{"formula": "β-titanium", "xc": "LDA", "mean density of states in a window of roughly ±0.2 eV centred on EF [states/eV per atom]": 2.045, "mean Fermi speed [10⁵ m/s]": 3.264}